Crystal & Symmetry & System & Theory & Remark & Result \\
\hline
Mo2 N3 V1 & P$\bar{6}$ & - & optB88-vdW & - & electronic density of states near the Fermi level (within about 0.2 eV) 0.830 states/eV per atom \\
Ag2 Cu1 Sn1 & Pmm2 & ε = +1% along [001], all other strain components zero & r2SCAN & - & electronic density of states near the Fermi level (within about 0.2 eV) 0.263 states/eV per atom; strain energy 0.611 meV per atom; uniaxial tensile stress (negative in compression) 1.232 GPa \\
WMoMnB2 & Cmmm & - & PBEsol & - & electronic density of states near the Fermi level (within about 0.2 eV) 0.499 states/eV per atom; degree of spin polarisation around E$_{F}$ 9.67 %; maximum local spin moment 1.836 μB \\
C2 Nb1 Si1 & P6$_{3}$mc & 5 GPa & r2SCAN & - & electronic density of states near the Fermi level (within about 0.2 eV) 0.378 states/eV per atom \\
Al4 Ba1 & I4/mmm & +3% biaxial strain parallel to (001) & PBE & - & electronic density of states near the Fermi level (within about 0.2 eV) 0.311 states/eV per atom; strain energy 11.61 meV per atom; ⟨σ$_{∥}$⟩ (tension positive) 2.393 GPa \\
Sn2CS2 & I4/mmm & - & PBE & - & electronic density of states near the Fermi level (within about 0.2 eV) 0.269 states/eV per atom \\
Ca1 O2 Ru1 Se1 & P4/mmm & 5 GPa & LDA & - & electronic density of states near the Fermi level (within about 0.2 eV) 0.484 states/eV per atom \\
TaW3N4 & Amm2 & +2% biaxial strain in the (001) plane & PBE & - & electronic density of states near the Fermi level (within about 0.2 eV) 0.501 states/eV per atom; strain energy 18.56 meV per atom; ⟨σ$_{∥}$⟩ (tension positive) 13.87 GPa \\
As1 La1 Rh1 & I4$_{1}$md & ε = +3% along [110], all other strain components zero & PBEsol & - & electronic density of states near the Fermi level (within about 0.2 eV) 0.565 states/eV per atom; strain energy 8.482 meV per atom; uniaxial tensile stress (negative in compression) 4.208 GPa \\
MnVO3 & R-3 & - & PBEsol & doubtful & electronic density of states near the Fermi level (within about 0.2 eV) 0.399 states/eV per atom; degree of spin polarisation around E$_{F}$ -89.46 % \\
AuBe5-type ZrNi$_{5}$ & F$\bar{4}$3m & -0.8% biaxial strain parallel to (111) & PBE & - & electronic density of states near the Fermi level (within about 0.2 eV) 1.155 states/eV per atom; degree of spin polarisation around E$_{F}$ -22.15 %; maximum local spin moment 0.264 μB; strain energy 1.864 meV per atom; ⟨σ$_{∥}$⟩ (tension positive) -2.751 GPa \\
MnCu3N & P4/mmm & - & LDA & not the ground state & electronic density of states near the Fermi level (within about 0.2 eV) 0.396 states/eV per atom; degree of spin polarisation around E$_{F}$ -55.18 %; maximum local spin moment 3.242 μB \\